r2SCAN + spin-orbit coupling predicts that electrons in CsCa(CO3)F (space group P-62m) has a S at carrier concentration 1e+21 cm⁻³ and T = 300 K of -8 μV K⁻¹. r2SCAN + spin-orbit coupling gives electrons in the conduction band of hexagonal GeSb4Te7 (remark: The undoped crystal's own electrons and holes change the coefficient by 10 μV/K or more up to 10¹⁸ per cm³ at 300 K, up to 10¹⁹ at 600 K and up to 10²⁰ at 900 K, and the second set's often at heavier doping and lower temperature too. Those values, of which some even have their sign reversed, hang on the gap, and on giving electrons and holes the same relaxation time. r2SCAN usually makes a gap too narrow. HSE06 gives these bands a gap of 0.10 eV) a S at carrier concentration 1e+21 cm⁻³ and T = 300 K of -45 μV K⁻¹. HSE06 + spin-orbit coupling gives electrons in the conduction band of MgHfF6 (space group R-3) a S at carrier concentration 1e+20 cm⁻³ and T = 300 K of -86 μV K⁻¹ and a S at carrier concentration 1e+21 cm⁻³ and T = 300 K of -60 μV K⁻¹. HSE06 + spin-orbit coupling gives hole-type charge carriers in BaMgSnSb2 (space group Cmc21) a S at carrier concentration 1e+18 cm⁻³ and T = 300 K of -3 μV K⁻¹, a S at carrier concentration 1e+19 cm⁻³ and T = 300 K of -3 μV K⁻¹, a S at carrier concentration 1e+20 cm⁻³ and T = 300 K of -1 μV K⁻¹ and a S at carrier concentration 1e+21 cm⁻³ and T = 300 K of 6 μV K⁻¹. r2SCAN + spin-orbit coupling gives electrons in the conduction band of TiGeTe6 (space group C2/m) (remark: The undoped crystal's own electrons and holes change the coefficient by 10 μV/K or more up to 10¹⁹ per cm³ at 600 K and up to 10²⁰ at 900 K, and the second set's often at heavier doping and lower temperature too. Those values hang on the gap, and on giving electrons and holes the same relaxation time. r2SCAN usually makes a gap too narrow. HSE06 gives these bands a gap of 0.48 eV) a S at carrier concentration 1e+21 cm⁻³ and T = 300 K of -31 μV K⁻¹. HSE06 + spin-orbit coupling predicts that electrons in the conduction band of Sr3In4Pb (space group Cmcm) has a S at carrier concentration 1e+18 cm⁻³ and T = 300 K of 3 μV K⁻¹ and a S at carrier concentration 1e+19 cm⁻³ and T = 300 K of 3 μV K⁻¹. HSE06 + spin-orbit coupling gives hole-type charge carriers in Rb2B12H12 (space group Fm-3) (remark: The holes are so heavy that they may hop rather than move in bands, which the calculation assumes) a S at carrier concentration 1e+18 cm⁻³ and T = 300 K of 872 μV K⁻¹, a S at carrier concentration 1e+19 cm⁻³ and T = 300 K of 673 μV K⁻¹, a S at carrier concentration 1e+20 cm⁻³ and T = 300 K of 475 μV K⁻¹ and a S at carrier concentration 1e+21 cm⁻³ and T = 300 K of 274 μV K⁻¹. HSE06 + spin-orbit coupling predicts that hole-type charge carriers in LaAgTiO4 (space group P4/nmm) has a S at carrier concentration 1e+18 cm⁻³ and T = 300 K of 684 μV K⁻¹, a S at carrier concentration 1e+19 cm⁻³ and T = 300 K of 485 μV K⁻¹, a S at carrier concentration 1e+20 cm⁻³ and T = 300 K of 289 μV K⁻¹ and a S at carrier concentration 1e+21 cm⁻³ and T = 300 K of 124 μV K⁻¹. HSE06 + spin-orbit coupling gives hole-type charge carriers in SrInAs (space group Pnma) a S at carrier concentration 1e+20 cm⁻³ and T = 300 K of 1 μV K⁻¹. r2SCAN + spin-orbit coupling predicts that electrons in the conduction band of HfAl4C4 (space group P-3m1) (remark: The undoped crystal's own electrons and holes change the coefficient by 10 μV/K or more up to 10²⁰ per cm³ at 300 K, up to 10²¹ at 600 K and up to 10²¹ at 900 K, and the second set's often at heavier doping and lower temperature too. Those values, of which some even have their sign reversed, hang on the overlap, and on giving electrons and holes the same relaxation time. r2SCAN can close a real gap) has a S at carrier concentration 1e+20 cm⁻³ and T = 300 K of 1 μV K⁻¹. HSE06 + spin-orbit coupling gives hole-type charge carriers in CdSb2O6 (space group P-31m) a S at carrier concentration 1e+18 cm⁻³ and T = 300 K of 816 μV K⁻¹, a S at carrier concentration 1e+19 cm⁻³ and T = 300 K of 617 μV K⁻¹, a S at carrier concentration 1e+20 cm⁻³ and T = 300 K of 420 μV K⁻¹ and a S at carrier concentration 1e+21 cm⁻³ and T = 300 K of 228 μV K⁻¹. r2SCAN + spin-orbit coupling gives electrons in Zn3P2S8 (space group P-4n2) a S at carrier concentration 1e+21 cm⁻³ and T = 300 K of -33 μV K⁻¹. HSE06 + spin-orbit coupling predicts that hole-type charge carriers in BaYAgTeSe2 (space group Cmcm) has a S at carrier concentration 1e+21 cm⁻³ and T = 300 K of 27 μV K⁻¹. r2SCAN + spin-orbit coupling gives hole-type charge carriers in CsHoS2 (space group R-3m) a S at carrier concentration 1e+21 cm⁻³ and T = 300 K of 73 μV K⁻¹. r2SCAN + spin-orbit coupling gives electrons in RbLu(SO4)2 (space group P2/c) a S at carrier concentration 1e+21 cm⁻³ and T = 300 K of -31 μV K⁻¹. HSE06 + spin-orbit coupling predicts that hole-type charge carriers in In4Se3 (space group Pnnm) has a S at carrier concentration 1e+21 cm⁻³ and T = 300 K of 8 μV K⁻¹.